Calculated properties

At the HSEsol level, a 2D form of ReSeTe (space group P-1) (1 layer) shows an electron affinity of 3.68 eV.